DFT results

Within RPBE + transition-state theory with r²SCAN vibrations, Al3Pd2 (space group #164) (off-stoichiometric, +0.2 at.% Pd) (remark: the same calculation in r2SCAN missed its lab check on diffusion in compounds; a lower path may exist) is found to have an activation energy for net-transport (non-tracer) diffusion of Pd along the c axis at 300 °C of 3.52 eV, a base-10 logarithm of the net-transport diffusion coefficient of palladium along [001], as distinct from its tracer value, in cm²/s at 100 °C of -44.3, a base-10 logarithm of the net-transport diffusion coefficient of palladium along [001], as distinct from its tracer value, in cm²/s at 300 °C of -27.8 and a base-10 logarithm of the net-transport diffusion coefficient of palladium along [001], as distinct from its tracer value, in cm²/s at 400 °C of -23.2.

Within PBEsol + transition-state theory with r²SCAN vibrations, palladium monosilicide (space group #62) (exactly stoichiometric) (remark: the same calculation in r2SCAN missed its lab check on diffusion in compounds; a lower path may exist) is found to have an activation energy for net-transport (not tracer) diffusion of Pd along the a axis at 300 °C of 2.60 eV, a log10 D_Pd (cm²/s) at 100 °C, ∥ a, net transport, not tracer of -37.1, a log10 D_Pd (cm²/s) at 300 °C, ∥ a, net transport, not tracer of -24.8 and a log10 D_Pd (cm²/s) at 400 °C, ∥ a, net transport, not tracer of -21.4.